DFT results

MgSSe2Zn2 [Imm2, no. 44], (0 1 0) slab, film thickness 10.0 Å by DFT-PBEsol -> ionization energy 5.83 eV
Be2Hf intermetallic [P6/mmm, no. 191], titanium substitutional on hafnium, sublattice concentration 1/12 by DFT-PBEsol -> substitutional energy 0.21 eV
TiCoAl2 intermetallic [R3m, no. 160], (11-20) slab, film thickness 8.5 Å by DFT-r2SCAN -> density of states within about 0.2 eV of the Fermi energy 0.754 states/eV per atom
ruthenium zinc oxide (Ru2ZnO6) [P42/mnm, no. 136], iridium substitutional on ruthenium, sublattice concentration 1/8 by PET-MAD-S 1.6 (machine-learned potential) -> substitutional energy 0.63 eV
GeO4Si [P-421m, no. 113], neutral native oxygen interstitial, vs. pure elements, 24 atoms/cell by SevenNet-0 (machine-learned potential) -> formation enthalpy 3.07 eV
lanthanum yttrium scandium telluride (La2Y3ScTe6) [C2/m, no. 12] by DFT-PBEsol -> density of states within about 0.4 eV of the Fermi energy 0.687 states/eV per atom, G_Hill 24.03 GPa, VRH Young's modulus 64.30 GPa, νH 0.338
potassium yttrium oxide (KYO2) [P63/mmc, no. 194], (11-20) slab, film thickness 5.1 Å by DFT-HSE06 -> mean nearest-neighbour distance 2.259 Å, slab thickness between the outermost nuclei 4.634 Å, separation of the closest pair of atoms 2.135 Å
YCuP [I41md], (110) surface, 5.5 Å film by DFT-HSE06 -> E_vac − E_CBM 3.02 eV
ScAgZn2 intermetallic [F-43m, no. 216], (1 1 0) slab, film thickness 11.3 Å by MS-B86bl -> E_vac − EF 3.87 eV
TiNiAl2 intermetallic [P3m1, no. 156] by PET-OMat-S (machine-learned potential) -> volume 14.7 Å^3/atom
CsSrCl3 [P4/mbm], (100) surface, 11.6 Å film by PET-OMAD-S (machine-learned potential) -> surface energy 0.22 J/m2
cadmium indium oxide (CdIn2O4) [I41/amd, no. 141] by DFT-r2SCAN -> lattice parameter a 6.506 Å, c lattice constant 9.200 Å
Ag4Ge2Hg2SSe4Te3 [P1, no. 1] by DFT-PBEsol -> ΔHf -0.12 eV per atom
At2Cd [R-3m, no. 166], isolated sheet, 4-layer by r²SCAN+rVV10 -> ionization energy 5.99 eV
S3SeSnTi [Imm2, no. 44] by DFT-PBEsol -> compression modulus 39 GPa
lanthanum scandium aluminum oxide (La2ScAlO6) [P21/c, no. 14], lead substitutional on aluminum, sublattice concentration 1/4 by DFT-PBEsol (remark: doubtful) -> total spin moment per cell 0.105 μB, maximum local spin moment 0.021 μB
ZrGeO4 [C2/c], Fe substituting for Zr, 1 in 4 by DD-RSH-CAM -> calculated highest occupied to lowest unoccupied eigenvalue gap 0.601 eV, total spin moment per cell 4 μB, maximum local spin moment 4.432 μB
LaScGa2 intermetallic [P4/mmm, no. 123], strontium substitutional on lanthanum, sublattice concentration 1/8 by DFT-r2SCAN -> lattice parameter a 3.562 Å, c lattice constant 7.108 Å, average distance from the dopant site to its 14 nearest neighbors 3.394 Å, ΔV/V (per-atom volumes) 0.403 %
TiRh3 intermetallic [P63/mmc, no. 194], (10-11) slab, film thickness 9.5 Å by DFT-r2SCAN -> mean nearest-neighbour distance 2.597 Å, slab thickness between the outermost nuclei 8.836 Å, separation of the closest pair of atoms 2.574 Å
Mg3PtAu2 [P4/mmm] by r²SCAN+SOC (remark: doubtful: it includes the strain energy of another functional's geometry) -> ΔHf -0.69 eV per atom
1T-NbS2 by HISS -> density of states within about 0.4 eV of the Fermi energy 0.436 states/eV per atom
MoReS2Te2 [P3m1, no. 156], bismuth substitutional on rhenium (site 1 of 2), sublattice concentration 1/6 by MACE-MPA-0 (machine-learned potential) (remark: doubtful: it includes the strain energy of another functional's geometry) -> substitutional energy 1.83 eV
silver chromium titanium selenide (Ag2Cr2TiSe6) [P-31m, no. 162], (10-11) slab, film thickness 8.3 Å by DFT-PBEsol -> mean nearest-neighbour distance 2.422 Å, slab thickness between the outermost nuclei 9.040 Å, separation of the closest pair of atoms 2.322 Å
C4CuN4Ni, neutral carbon antisite on the nitrogen site in a sheet, supercell of 20 atoms by N12-SX (remark: doubtful) -> calculated largest gap near EF 1.659 eV